Calculated properties

compound & case & method & remark & result \\
\hline
Si(100)-(2×1) with one OH and one H coadsorbed on each dimer in a non-alternating arrangement along the row & F atom (in C2HF3O2; bonded to C; one of 3 alike) of reacted CF3COOH (inserted into a surface Si-Si bond), 0.85 nm⁻² coverage & HSE06 ΔSCF on r2SCAN+rVV10 geometries & other products may be lower & fluorine 1s ionisation energy referred to the adsorbate-free surface's vacuum level after calibration against a single measured line 692.60 eV \\
a-Al2O3 with OH coverage of 7.2 nm⁻² & F atom (bonded to Cl; one of 2 alike) of intact adsorbed ClF3, 0.90 nm⁻² coverage & PBEsol ΔSCF on r2SCAN+rVV10 geometries & its lab check passed, but had no case like this; one small patch, and a learned potential made the glass; the surface is metastable, as it has a lower form; at best metastable, as a reacted form is lower; less sure, as electrons probably drifted into a level that the hole pulls down & fluorine 1s ionisation energy referred to the adsorbate-free surface's vacuum level after calibration against a single measured line 690.66 eV \\
bare (100) face of TiN & F atom (bonded to Ti of the surface; one of 2 alike) of reacted octafluorocyclobutane (split into C4F6 (on Ti) and 2 × F (on Ti)), 0.86 nm⁻² coverage & RPBE ΔSCF on r2SCAN+rVV10 geometries & its lab check passed, but had no case like this; other products may be lower & BE(F 1s) relative to the Fermi edge with single-line experimental calibration 683.88 eV \\
HfO2(-111) (monoclinic, clean surface) & F atom (bonded to 3 Hf of the surface) of reacted WF6 (split into F5W (on Hf and O) and F (on Hf)), 0.76 nm⁻² coverage & PBEsol ΔSCF on r2SCAN+rVV10 geometries & its lab check passed, but had no case like this; other products may be lower & fluorine 1s ionisation energy referred to the adsorbate-free surface's vacuum level after calibration against a single measured line 690.57 eV \\
bare (110) face of RuAl & F atom (bonded to Si, and to Al of the surface; one of 2 alike) of intact adsorbed SiF4, 1.00 nm⁻² coverage & RPBE ΔSCF on r2SCAN+rVV10 geometries & its lab check passed, but had no case like this; partly dissociated, with a bond stretched by over 18%; at best metastable, as a reacted form is lower & BE(F 1s) relative to the Fermi edge with single-line experimental calibration 684.74 eV \\
bare Ru(0001) & F atom (bonded to W; F-W 1.86 Å) of intact adsorbed WF6, coverage 0.99 per nm² & RPBE ΔSCF on r2SCAN+rVV10 geometries & its lab check passed, but had no case like this & BE(F 1s) relative to the Fermi edge with single-line experimental calibration 683.89 eV \\
adsorbate-free Ir(111) & F atom (bonded to Ir of the surface; one of 2 alike) of reacted XeF2 (split into Xe (on Ir) and 2 × F (on Ir)), 0.98 nm⁻² coverage & r2SCAN ΔSCF on r2SCAN+rVV10 geometries & its lab check passed, but had no case like this; other products may be lower & BE(F 1s) relative to the Fermi edge with single-line experimental calibration 681.85 eV \\
dehydrated amorphous SiO2 with strained, exposed Si sites and 1.4 free OH/nm² & F atom (bonded to B; one of 3 alike) of intact adsorbed BF3, 0.69 nm⁻² coverage & HSE06 ΔSCF on r2SCAN+rVV10 geometries & its lab check passed, but had no case like this; one small patch, and a learned potential made the glass; the surface is metastable, as it has a lower form; at best metastable, as a reacted form is lower & fluorine 1s ionisation energy referred to the adsorbate-free surface's vacuum level after calibration against a single measured line 691.25 eV \\